intermetallic LaY2Ru (#63) | r²SCAN | nearest-neighbour La–Ru distance 2.72 Å | nearest-neighbour Y–Ru distance 2.94 Å
intermetallic NbV3Ru4 (#123) | r²SCAN | nearest-neighbour V–Ru distance 2.48 Å | nearest-neighbour Nb–Ru distance 2.89 Å
C7H4ONBr (#4) | r2SCAN+rVV10 | nearest-neighbour C–H distance 1.08 Å | nearest-neighbour C–N distance 1.33 Å | nearest-neighbour C–O distance 1.33 Å | minimum C–C interatomic distance 1.36 Å | nearest-neighbour C–Br distance 1.90 Å
potassium copper palladium selenide K2Cu2PdSe4 (#12) | r²SCAN | nearest-neighbour Cu–Se distance 2.42 Å | nearest-neighbour Pd–Se distance 2.60 Å | nearest-neighbour K–Se distance 3.27 Å